Calculated properties

| crystal | symmetry | functional | remark | second-harmonic coefficient (d14) [pm/V] |
|---|---|---|---|---|
| La₅O₁₂Y₃ | I2₁2₁2₁ | r²SCAN | signs depend on the cell's orientation | -0.52 |